Q: What does LAK give for the (001) surface plane of KSbS₂ (C2/c) (14.6 Å film) (remark: doubtful: it includes the strain energy of another functional's geometry)?
A: The γ_surf is 0.18 J m⁻².

Task: estimate the DFT (PBEsol) result for the (001) surface plane of Au₂Cu₃ (C2/m) (5.6 Å film).
Answer: γ_surf 1.41 J m⁻²
In experiments on Cu0.6Au0.4 (alloy), the mean surface energy is 0.93 J/m² (1123 K).

Task: estimate the DFT-LDA result for the (100) surface plane of MnP-type NiSi (5.1 Å film) (remark: doubtful: it includes the strain energy of another functional's geometry).
Answer: γ_surf 2.53 J m⁻²

Task: estimate the PET-OMat-S (machine-learned potential) result for the (010) surface of Pb6SSe2Te3 (C2/m) (13.2 Å film).
Answer: γ_surf 0.23 J m⁻²

Task: estimate the PET-OMat-S (machine-learned potential) result for the (112̄0) surface plane of Y₂Sc₂Si₃ (P6̄m2) (4.7 Å film).
Answer: γ_surf 0.93 J m⁻²

Q: What does MACE-MPA-0+D3(BJ) (machine-learned potential) give for the (112̄0) surface plane of Al₃InAsSb₃ (R3m) (17.3 Å film)?
A: The γ_surf is 0.89 J m⁻².

Q: What does DFT (PBE) give for the (001) surface plane of C49 TiSi₂ (Cmcm) (7.2 Å film)?
A: The γ_surf is 1.60 J m⁻².

Task: estimate the DFT (PBEsol) result for the (112̄0) surface plane of Ge₂SiC (P3m1) (3.5 Å film).
Answer: γ_surf 0.68 J m⁻²

Q: What does r2SCAN meta-GGA give for the (112̄0) surface plane of In₂AlAsSb₂ (P3m1) (4.5 Å film) (remark: doubtful: it includes the strain energy of another functional's geometry)?
A: The γ_surf is 0.36 J m⁻².

Q: What does DFT (PBEsol) give for the (112̄0) surface plane of ordered Hf₀.₅Zr₀.₅C (R3̄m) (8.2 Å film)?
A: The γ_surf is 3.71 J m⁻².

Task: estimate the r²SCAN+D3(BJ) result for the (11-20) surface of CdS (P63/mmc) (3.8 Å film) (remark: doubtful: it includes the strain energy of another functional's geometry).
Answer: γ_surf 0.40 J m⁻²

Q: What does DFT (PBEsol) give for the (112̄0) surface plane of FeNiAs₄ (R3̄m) (6.1 Å film) (remark: doubtful)?
A: The γ_surf is 0.74 J m⁻².

Task: estimate the DFT (PBE) result for the (010) surface plane of Sc₂GaN₃ (Immm) (8.9 Å film).
Answer: γ_surf 0.92 J m⁻²

Task: estimate the MEAM (force field) result for the (110) surface plane of Fe₄Co (I4/m) (13.3 Å film).
Answer: γ_surf 2.45 J m⁻²

Q: What does PET-OMat-S (machine-learned potential) give for the (110) surface of FePtNi2 (Pmmm) (6.4 Å film)?
A: The γ_surf is 1.81 J m⁻².

Task: estimate the r2SCAN meta-GGA result for the (112̄0) surface plane of ZrTiVN₃ (P3m1) (9.1 Å film).
Answer: γ_surf 2.39 J m⁻²

Q: What does DFT-LDA give for the (112̄0) surface plane of Ga₂AlN₃ (P3m1) (6.3 Å film) (remark: doubtful: it includes the strain energy of another functional's geometry)?
A: The γ_surf is 2.35 J m⁻².

Task: estimate the r2SCAN meta-GGA result for the (010) surface of In3PAs2 (Imm2) (19.0 Å film) (remark: doubtful: it includes the strain energy of another functional's geometry).
Answer: γ_surf 0.57 J m⁻²

Task: estimate the r2SCAN meta-GGA result for the (110) surface plane of ordered Ta₀.₅Nb₀.₅Ru (P4/mmm) (4.3 Å film).
Answer: γ_surf 2.47 J m⁻²

Q: What does DFT-LDA give for the (112̄0) surface plane of LiNbO3-type ZnSnO₃ (R3c) (5.4 Å film) (remark: doubtful: it includes the strain energy of another functional's geometry)?
A: The γ_surf is 1.70 J m⁻².

Q: What does SevenNet-l3i5 (machine-learned potential) give for the (010) surface plane of CoNiSi₂ (Pmc2₁) (5.7 Å film)?
A: The γ_surf is 2.54 J m⁻².

Q: What does r2SCAN meta-GGA give for the (100) surface of W5Mo2 (Fmmm) (4.8 Å film) (remark: doubtful: it includes the strain energy of another functional's geometry)?
A: The γ_surf is 4.04 J m⁻².

Q: What does EAM (force field) give for the (100) surface plane of Fe₅Ni₂ (C2/m) (12.2 Å film)?
A: The γ_surf is 1.69 J m⁻².

Task: estimate the WC result for the (001) surface plane of Nb₅Se₂S₂ (C2/m) (6.9 Å film) (remark: doubtful: it includes the strain energy of another functional's geometry).
Answer: γ_surf 0.94 J m⁻²

Task: estimate the r²SCAN+D3(BJ) result for the (100) surface plane of SrBiO₂I (Cmcm) (8.8 Å film) (remark: doubtful: it includes the strain energy of another functional's geometry).
Answer: γ_surf 1.06 J m⁻²

Task: estimate the DFT (PBEsol) result for the (112̄0) surface plane of AlB2-type VB₂ (4.5 Å film) (remark: doubtful: it includes the strain energy of another functional's geometry).
Answer: γ_surf 3.67 J m⁻²

Task: estimate the MACE-MPA-0 (machine-learned potential) result for the (100) surface plane of β-Ga₂O₃ (6.0 Å film).
Answer: γ_surf 0.39 J m⁻²

Q: What does DFT (PBE) give for the (112̄0) surface plane of ordered Hg₀.₅Zn₀.₅Se (P3m1) (6.2 Å film) (remark: doubtful: it includes the strain energy of another functional's geometry)?
A: The γ_surf is 0.20 J m⁻².

Q: What does MACE-MPA-0 (machine-learned potential) give for the (110) surface of IrNiCuAl3 (P4mm) (6.3 Å film)?
A: The γ_surf is 1.41 J m⁻².

Q: What does DFT-LDA give for the (001) surface of Ti2MoSi6 (C222) (12.9 Å film) (remark: doubtful: it includes the strain energy of another functional's geometry)?
A: The γ_surf is 2.30 J m⁻².

Q: What does SevenNet-0 (machine-learned potential) give for the (001) surface plane of rutile VO₂ (P4₂/mnm) (4.2 Å film)?
A: The γ_surf is 1.42 J m⁻².

Q: What does DFT (PBE) give for the (112̄0) surface plane of PbCdSSe (R3m) (8.0 Å film) (remark: doubtful: it includes the strain energy of another functional's geometry)?
A: The γ_surf is 0.07 J m⁻².